Computed values

We ran HSE06 on r2SCAN geometries on a Ga atom (bonded to 4 O at 1.82 to 1.89 Å) in a-InGaZnO (In:Ga:Zn = 2:3:1) (quenched structure 4, no defects) (remark: such values missed their lab check; a learned potential made the glass) and found that its nuclear quadrupole coupling constant C_Q of ⁷¹Ga is 14.0 MHz. When an In atom (bonded to 6 O; to 5 O without the defect; 3.39 Å from the defect) at an O vacancy holding two H (charge 0; as two H on metals; the missing O was bonded to 4 In; nearest metals In at 2.2 Å, In at 2.2 Å, In at 2.2 Å, In at 2.4 Å and In at 3.7 Å) in a-InGaO (In:Ga = 3:1) is calculated with DFT-r2SCAN (remark: not checked against measurements; a learned potential made the glass; with the core hole its sign may differ), the In 1s BE shift (initial state only) vs. mean In BE of the defect-free film is 0.24 eV and the In 1s binding energy shift in the initial-state approximation, relative to the same atom without the defect is 0.01 eV. We ran PBEsol on rescaled r2SCAN geometries on one additional H atom incorporated in an amorphous W36Si14N50 matrix (in one cell, at the highest saddle of the easiest endless path, with nearby atoms Si 1.63, W 1.76, N 2.09 Å away, without zero-point energy) (remark: not checked against measurements; for H in metallic glasses such barriers are mostly above the measured ones; a learned potential made the glass) and found that its Ea for permeation from H2(g) per atom is 1.00 eV and its activation energy for diffusion Qd is 1.52 eV. When a suspended (101)-oriented film, 1.83 nm in thickness, of titanium trialuminide in No. 139 (D022, 21 layers thick, both faces Al-terminated, termination plane 0.87 Å over the next Al layer, T = 300 K, conduction along [010]) is calculated with DFT-r2SCAN (remark: not checked against measurements), the ballistic-limit G/W (chemical potential shift Δμ = -0.2 eV) is 11.8 G₀/nm, the ballistic-limit G/W (chemical potential shift Δμ = -0.1 eV) is 11.3 G₀/nm, the ballistic-limit G/W (chemical potential shift Δμ = +0.1 eV) is 8.98 G₀/nm and the ballistic-limit G/W (chemical potential shift Δμ = +0.2 eV) is 8.00 G₀/nm. We ran rev-vdW-DF2 on the band of the bend of CH bonded to two C and Ru (mixed with the C-C stretch of CH bonded to two C and Ru; bend of CH bonded to two C and two Ru; the 3rd highest in wavenumber of 6 such; 2 modes per cell) at the reacting site before the step C5H5* → C5H4* + H* (earlier: Cp is adsorbed alone) on Ru(0001) (clean) (1.0 nm² supercell) (remark: such values missed their lab check in r2SCAN+rVV10) and found that its mean harmonic wavenumber weighted by IR intensity is 1025 1/cm. We ran rev-vdW-DF2 on Co(acac)2 adsorbed on Si-terminated CoSi2(111) precovered with 2.7 acac per nm² (1.49 nm² cell, acac: acetylacetonate) (remark: this method missed its lab check on clean surfaces; an adsorbed state may be short-lived; the search may have missed a lower arrangement of the layer; it binds differently on the clean surface) and found that its change in adsorption energy relative to the clean surface (positive = weaker binding) is 1.06 eV. When Ag substituting for Al at the Σ5 (310)[001] symmetric tilt grain boundary in θ-CuAl2 (0.91 nm² per solute atom) is calculated with DFT-PBEsol (remark: not checked against measurements), the minimum segregation energy over all sites, relative to a substitutional site in bulk CuAl2 (negative if bound) is -0.43 eV. When P diffusion along the coincidence interface of Ru(0001) with Si-terminated 3C-SiC(111) (4:3 coincidence cell, rotation angle 30°, SiC strained by 1.4% and 1.4%) is calculated with RPBE (remark: the same calculation in r2SCAN missed its lab check; an idealized interface), the E(substitutional P) − E(most stable P state there) is 0.00 eV, the energy of the P_Ru–V_Ru pair relative to the most stable P state there is 1.49 eV and the energy difference between the P interstitial or interstitialcy and the most stable state of P there is 1.48 eV.